{"compound": "Mn3Cr2Ge3O12 garnet", "method": "r²SCAN+U, quasi-harmonic to first order", "r2SCAN+U mean linear CTE at 300 K [ppm/K]": 9.9, "average linear CTE (300–1000 K, r2SCAN+U) [ppm/K]": 11.3, "r2SCAN+U Grüneisen parameter γ at 300 K": 1.55, "product of volumetric thermal expansion coefficient and isothermal bulk modulus at 300 K (r2SCAN+U) [MPa/K]": 4.35}
{"compound": "spinel ZnIn2O4", "method": "derived from AMSET without the carriers' screening of phonons (r²SCAN's bands fitted to HSE06's, with spin-orbit coupling), and from the phonons' Boltzmann equation (r²SCAN)", "peak n-type ZT at 600 K with the lattice thermal conductivity scaled from 300 K": 0.015}